Simulation summary

## platinum gold fluoride (PtAu2F6) [P2_1/c]
r2SCAN+rVV10 results
in-plane electron effective mass: 1.6 mₑ
conduction-band density-of-states effective mass: 3.4 mₑ
effective conduction band density of states (300 K): 1.6e+20 cm^-3
spacing of the two lowest CBs: 0.00 eV
effective mass of holes: 2.2 mₑ
in-plane effective mass of holes: 1.5 mₑ

## La4CoSn [C2/m]
DFT-r2SCAN results
5s orbital population per Sn atom (occupied states): 1.4
centre of gravity of the occupied Sn 5s states with respect to the Fermi energy: -7.09 eV
5p orbital population per Sn atom (occupied states): 2.9
centre of gravity of the occupied Sn 5p states with respect to the Fermi energy: -1.83 eV

## V5W4Pd intermetallic [P4/mmm]
DFT-r2SCAN results
log-log slope of magnetic moment versus volume: 3.83
modulus of hydrostatic compression: 234 GPa

## SrOsTeO6 [P312]
DFT-r2SCAN results
conduction-band density-of-states effective mass: 16 mₑ
effective conduction band density of states (300 K): 1.5e+21 cm^-3
spacing of the two lowest conduction bands in the spin channel of the CBM: 0.09 eV
effective mass of holes: 2.0 mₑ
DOS effective mass m*_DOS (holes): 4.4 mₑ
Nv at room temperature: 2.3e+20 cm^-3

## Ba4Zn4N [I4/mmm]
DFT-r2SCAN results
reflectance at 450 nm: 34 %
reflectance at 550 nm: 34 %
reflectance at 633 nm: 36 %
reflectance at 650 nm: 39 %

## GaHfSbO6 [P4_2nm]
DFT-r2SCAN results
5s orbital population per Sb atom (occupied states): 0.7
normalized first moment of the occupied Sb 5s projected density of states about the VBM: -8.24 eV
5p orbital population per Sb atom (occupied states): 1.1
normalized first moment of the occupied Sb 5p projected density of states about the VBM: -4.85 eV
2p orbital population per O atom (occupied states): 5.0
normalized first moment of the occupied O 2p projected density of states about the VBM: -2.61 eV

## potassium rhenium chloride (KReCl6) [F-43m]
r2SCAN+rVV10 results
magnetic moment per atom: 0.2 μ_B/atom

## LaNi3Au2 intermetallic [P6/mmm]
DFT-r2SCAN results
imaginary part of the interband dielectric function at 3 eV: 12
imaginary part of the interband dielectric function at 5 eV: 5.6

## Ba(OH)2·3H2O [Pnma]
r2SCAN+rVV10 results
shear modulus G: 17.1 GPa
Young's modulus of elasticity: 44.5 GPa
Poisson's ratio (μ): 0.30
density: 3.02 g/cm³
modulus of hydrostatic compression: 37.8 GPa
universal elastic anisotropy index: 0.30

## Ba8In2Bi intermetallic [C2/m]
DFT-r2SCAN results
magnetic moment per atom: 0.3 μ_B/atom

## C15H12N2O2 [P21]
r2SCAN with spin–orbit coupling results
valence-band spin splitting: 0.00 meV
conduction-band spin splitting: 0.00 meV

## Sc4Nb2Ga3C3 [C2/c]
DFT-r2SCAN results
3d orbital population per Sc atom (occupied states): 1.7
centre of gravity of the occupied Sc 3d states with respect to the Fermi energy: -2.14 eV
4d orbital population per Nb atom (occupied states): 4.0
4s orbital population per Ga atom (occupied states): 1.2
centre of gravity of the occupied Ga 4s states with respect to the Fermi energy: -5.91 eV
4p orbital population per Ga atom (occupied states): 2.3

## RbAl(NH2)4 [P4/n]
r2SCAN+rVV10 results
conduction-band density-of-states effective mass: 0.43 mₑ
effective conduction band density of states (300 K): 7e+18 cm^-3
spacing of the two lowest CBs: 1.55 eV
effective mass of holes: 6.1 mₑ
DOS effective mass m*_DOS (holes): 12 mₑ
Nv at room temperature: 1e+21 cm^-3

## Ba6BiPo2I3 [C2/m]
r2SCAN+rVV10 results
6p orbital population per Po atom (occupied states): 5.4
centre of gravity of the occupied Po 6p states with respect to the Fermi energy: -3.39 eV
5p orbital population per I atom (occupied states): 5.7
centre of gravity of the occupied I 5p states with respect to the Fermi energy: -5.56 eV

## Ba8RhAu2 intermetallic [C2/m]
r2SCAN+rVV10 results
Rh-site Vzz: 3.14 ×10²¹ V/m²
(Vxx − Vyy)/Vzz at the Rh site: 0.08

## La2Cd2SbPO2 [P4mm]
DFT-r2SCAN results
hole effective mass in the ab plane: 0.27 mₑ
mh* (∥ c): 1.8 mₑ